{"formula": "clean Ru(0001)", "case": "reaction CCTBA → Co2(CO)5(C6H10)* + CO* (CCTBA = dicobalt hexacarbonyl tert-butylacetylene) at a full inhibitor layer of (dimethylamino)trimethylsilane (bound by SiMe3(NMe2) → SiC5H14N* + ½ H2; 1.9 per nm²), cell footprint 1.57 nm²", "xc": "r²SCAN+rVV10", "remark": "not checked against measurements; the inhibitors move aside, over an unknown barrier", "reaction energy (from the separated reactants to the adsorbed products) [eV]": -4.23}
{"formula": "a-SiO2 with a surface OH coverage of 4.1 per nm²", "case": "reaction O-[C3H9Si]* + LaCp3 → O-La(C5H5)2* + [C3H9Si]C5H5 (LaCp3 = tris(cyclopentadienyl)lanthanum) at a full inhibitor layer of (dimethylamino)trimethylsilane (bound by SiMe3(NMe2) + H* → SiC3H9* + C2H7N; 2.8 per nm²), cell footprint 1.45 nm²", "xc": "ωB97M-V//r²SCAN+rVV10", "remark": "not checked against measurements; one patch of a glass that a learned potential made; the slab has a lower form", "reaction energy (from the separated reactants to the adsorbed products) [eV]": 0.51, "reaction energy (from the separated reactants to the separated products) [eV]": 0.67}
{"formula": "clean Mo(110)", "case": "reaction [C4H9S]* + MoO2Br2 → Br* + [C4H9S]MoO2Br* at a full inhibitor layer of butanethiol (bound by BuSH → C4H9S* + ½ H2; 5.9 per nm²), cell footprint 1.54 nm²", "xc": "rev-vdW-DF2//r²SCAN+rVV10", "remark": "not checked against measurements; other bonds change too", "reaction energy (from the separated reactants to the adsorbed products) [eV]": -1.96, "reaction energy (from the separated reactants to the separated products) [eV]": 2.31}
{"formula": "bare W(110)", "case": "reaction C5H14NSi* → CH2* + C4H12NSi* at a full inhibitor layer of (dimethylamino)trimethylsilane (bound by SiMe3(NMe2) → SiC5H14N* + ½ H2; 2.0 per nm²), 1.48 nm² cell", "xc": "rev-vdW-DF2//r²SCAN+rVV10", "remark": "r2SCAN+rVV10 missed its lab check on layers' densities and losses; the products may lie far above their lowest places", "reaction energy (to the adsorbed products) [eV]": -0.24}
{"formula": "bare amorphous HfO2", "case": "reaction [C6H6N]* + Ru(tmm)(CO)3 → [C6H6N]Ru(tmm)(CO)2* + CO (Ru(tmm)(CO)3 = tricarbonyl(trimethylenemethane)ruthenium) at a full inhibitor layer of aniline (bound by aniline → C6H6N* + H*; 1.7 per nm²), 1.19 nm² cell", "xc": "ωB97M-V//r²SCAN+rVV10", "remark": "not checked against measurements; one patch of a glass that a learned potential made", "reaction energy (from the separated reactants to the adsorbed products) [eV]": 0.68, "reaction energy (from the separated reactants to the separated products) [eV]": 0.61}
{"formula": "clean Cu(111)", "case": "reaction Ru(tmm)(CO)3 → Ru(tmm)(CO)2* + CO* (Ru(tmm)(CO)3 = tricarbonyl(trimethylenemethane)ruthenium) at a full inhibitor layer of butanoic acid (bound by nPrCOOH → C4H7O2* + ½ H2; 6.1 per nm²), less one molecule per cell,, cell footprint 1.48 nm²", "xc": "r²SCAN+rVV10", "remark": "not checked against measurements; the inhibitors move aside, over an unknown barrier", "reaction energy (from the separated reactants to the adsorbed products) [eV]": 1.24}
{"formula": "bare TiN(100) slab", "case": "reaction [C7H6O]* + Ru(tmm)(CO)3 → [C7H6O]Ru(tmm)(CO)2* + CO (Ru(tmm)(CO)3 = tricarbonyl(trimethylenemethane)ruthenium) at a full inhibitor layer of benzaldehyde (bound by benzaldehyde → benzaldehyde*; 2.2 per nm²), cell footprint 1.78 nm²", "xc": "optB88-vdW//r²SCAN+rVV10", "remark": "not checked against measurements; other bonds change too", "reaction energy (from the separated reactants to the separated products) [eV]": 0.69}
{"formula": "β-Si3N4(0001) with 6.0 OH and 6.0 NH per nm², carrying the product of O-H* + Ru(cymene)(chd) → O-Ru(cymene)(chd·H)*", "case": "reaction Ru(cymene)(chd·H)* + H2 → RuH(cymene)* + chd·H2, cell footprint 1.50 nm²", "xc": "rev-vdW-DF2//r²SCAN+rVV10", "remark": "not checked against measurements; the slab has a lower form", "reaction energy (from the separated reactants to the adsorbed products) [eV]": -0.21, "reaction energy (from the separated reactants to the separated products) [eV]": 0.18, "reaction energy (from the separated reactants to the separated products, with the surface annealed) [eV]": 0.06, "desorption energy of the gaseous product [eV]": 0.39}
{"formula": "Cu2O(100) with 5.6 bridging OH per nm² (a model of copper's native oxide), carrying the product of O-H* + RuCpEt(CO)2 → O-RuEt(CO)2* + CpH", "case": "reaction RuEt(CO)2* + H2 → RuH(CO)2* + C2H6, 1.43 nm² cell", "xc": "HSE06-D3(BJ)//r²SCAN+rVV10", "remark": "not checked against measurements; the precursor's own reaction is doubtful", "reaction energy (from the separated reactants to the separated products) [eV]": 0.47, "reaction energy (from the separated reactants to the separated products, with the surface annealed) [eV]": -0.57}
{"formula": "amorphous Ta2O5 with 4.7 OH per nm², carrying the product of O-H* + MoOCl4 → O-MoOCl3* + HCl", "case": "reaction MoOCl3* + H2 → MoHOCl2* + HCl, 1.27 nm² cell", "xc": "ωB97M-V//r²SCAN+rVV10", "remark": "not checked against measurements; one patch of a glass that a learned potential made; the precursor's own reaction is doubtful; the slab has a lower form", "reaction energy (from the separated reactants to the adsorbed products) [eV]": 0.44, "reaction energy (from the separated reactants to the separated products) [eV]": 0.73, "desorption energy of the gaseous product [eV]": 0.30}
{"formula": "amorphous MoO3 with 4.1 OH/nm² (model of the native oxide on Mo)", "case": "reaction [C4H9O3P]H* + Ru(EtCp)2 → [C4H9O3P]Ru(EtCp)* + EtCpH (Ru(EtCp)2 = bis(ethylcyclopentadienyl)ruthenium) at a full inhibitor layer of butylphosphonic acid (bound by BuPO3H2 + OH* → PC4H10O3* + H2O; 3.4 per nm²), cell footprint 1.46 nm²", "xc": "HSE06-D3(BJ)//r²SCAN+rVV10", "remark": "not checked against measurements; a structure isn't fully relaxed; its electronic state is in doubt; may be too low, as electrons probably enter the slab's coarsely sampled conduction band; one patch of a glass that a learned potential made", "reaction energy (from the separated reactants to the adsorbed products) [eV]": 0.77}
{"formula": "bare Co(0001)", "case": "reaction Ru(EtCp)2 → C14H17Ru* + H* (by C-H scission; Ru(EtCp)2 = bis(ethylcyclopentadienyl)ruthenium) at a full inhibitor layer of trimethoxy(propyl)silane (bound by Si(nPr)(OMe)3 → SiC6H15O3* + ½ H2; 1.4 per nm²), less one molecule per cell,, 1.47 nm² cell", "xc": "optB88-vdW//r²SCAN+rVV10", "remark": "not checked against measurements", "reaction energy (from the separated reactants to the adsorbed products) [eV]": -0.88}
{"formula": "model of the native oxide film on cobalt, wurtzite CoO(0001) with bridging OH at a surface density of 5.7 nm⁻²", "case": "reaction C4H12NSi* + H2 → C4H13NSi + H* at a full inhibitor layer of bis(dimethylamino)dimethylsilane (bound by SiMe2(NMe2)2 + H* → SiC4H12N* + C2H7N; 2.8 per nm²), cell footprint 1.40 nm²", "xc": "r²SCAN+rVV10", "remark": "this method missed its lab check on layers' densities and losses", "reaction energy (from the separated reactants to the adsorbed products) [eV]": 1.07, "reaction energy (from the separated reactants to the separated products) [eV]": 1.95, "desorption energy of the gaseous product [eV]": 0.88}